First-principles data

Crystal & Case & Functional & Remark & Harmonic wavenumber [1/cm] \\
\hline
α-cristobalite SiO2(101) with a single-silanol density of 4.9 nm⁻² & band of the torsion of OH bonded to Hf (the higher in wavenumber of 2 such; one mode per cell) at the reacting site before the step O-Hf(C5H5)(OH)2* + H2O → O-Hf(OH)3* + CpH (earlier: HfCp(NMe2)3 binds at O-H and loses NMe2 as HNMe2, then H2O replaces the grafted group's NMe2 with OH, releasing HNMe2 (twice)), lateral cell size 1.6 nm² & rev-vdW-DF2 & such values missed their lab check in r2SCAN+rVV10; less sure, as it couples to atoms that were held & 505 \\